Computed values

GGA-PBEsol predicts that LiAgGa2 (Fm-3m) has a ΔEf of -0.2 eV atom⁻¹.
GGA-PBEsol gives Ti2HfSi2 (I4/mmm, no. 139) (remark: doubtful: it includes the strain energy of another functional's geometry) a ΔEf of -0.7 eV atom⁻¹.
vdW-DF-cx predicts that Pd2BaP2 (P4/mmm, no. 123) (remark: doubtful: it includes the strain energy of another functional's geometry) has a ΔEf of -0.9 eV atom⁻¹.
PBE+U gives CrMn5O8 (P1, no. 1) a ΔEf of -2.1 eV atom⁻¹.